Computed values

compound, symmetry, case, functional, remark, result, measured
KTiO3, P4mm, -, r2SCAN, -, density of states within about 0.2 eV of the Fermi level 0.504 states/eV per atom, -
rock-salt NaF, Fm-3m, -, LDA, -, lattice constant a 4.523 Å; density 3.014 g/cm³; mean distance to the nearest neighbour 2.261 Å, "a = 4.634 Å (villiaumite, rock salt, 298 K, X-ray diffraction), density = 2.79 g/cm³ (293 K)"
Mn2CoFeGe2, P-6m2, -, PBEsol, -, energy of formation -0.17 eV per atom, -
YSn3, Fm-3m, -, PBEsol, without LO-TO splitting, top optical phonon 108 cm⁻¹, -
gold (Au), R-3m, -, PBEsol, -, lowest optical phonon at the zone centre (negative if imaginary) 35.26 cm⁻¹, -
BaAl4, I4/mmm, -, r2SCAN, -, density of states within about 0.2 eV of the Fermi level 0.245 states/eV per atom, -
CoNiB, Fmmm, under 16 GPa, PBE, -, density of states within about 0.2 eV of the Fermi level 0.744 states/eV per atom; spin polarisation near the Fermi level -8.28 %; largest spin moment on one atom 0.504 μB, -
In2GaPAs2, Imm2, -, PBEsol, doubtful: it includes the strain energy of another functional's geometry, energy of formation -0.22 eV per atom, -
Cd3SeTe2, P-3m1, under 3 GPa, PET-MAD-S 1.6 (machine-learned potential), -, volume 25.1 Å³ per atom, -
manganese(II) bromide (MnBr2), -, 2D slab, PBE, -, largest spin moment on one atom 4.435 μB, -
ZrTi3VN5, I4mm, -, HSE06, -, calculated band gap 0.00 eV, -
BiCoS3, P4mm, +2% uniaxial strain parallel to [001], PBE, -, density of states within about 0.2 eV of the Fermi level 0.756 states/eV per atom, -
TiNbRu2, Fm-3m, under 5 GPa, SevenNet-0 (machine-learned potential), without LO-TO splitting, top optical phonon 180 cm⁻¹, -
GaAlN2, R3m, -1.5% uniaxial strain along [11-20], PBEsol, -, "energy relative to the unstrained cell 2.355 meV/atom; uniaxial stress, positive in tension -4.585 GPa", -
Sc8InGaN10, P-1, -, MACE-MPA-0 (machine-learned potential), -, lowest optical phonon at the zone centre (negative if imaginary) 100.9 cm⁻¹, -
GeSc2TiO6, R3, under biaxial strain of -1% in the (0001) plane, PET-OMAD-S+D3(BJ) (machine-learned potential), -, volume 11.4 Å³ per atom, -